Simulation summary

In3Al3P5Sb (space group Cm) by PET-OMat-S (machine-learned potential) → formation energy -0.33 eV/atom